Within HSE, Sc on Hf's site next to a vacancy of O in HfO2 (Pca21) (charge +2, spin 1/2, on the O site with 3 Hf at a mean 2.10 Å, about C1 symmetry, nucleus: O with 3 Hf at 2.10 to 2.14 Å, 2.59 Å from the atom with the most spin) (remark: the electron may be partly the host's own) is found to have an isotropic ¹⁷O hyperfine coupling a of -6.59 MHz, an axial ¹⁷O hyperfine coupling b (A∥ = a + 2b) of -6.35 MHz, a quadrupole coupling eQVzz/h of ¹⁷O of 1.13 MHz, a field-gradient asymmetry η of 0.64, a net spin on the atom (in its Voronoi cell) of 0.034 electrons and a net s spin on the atom (in its PAW sphere) of 0.001 electrons.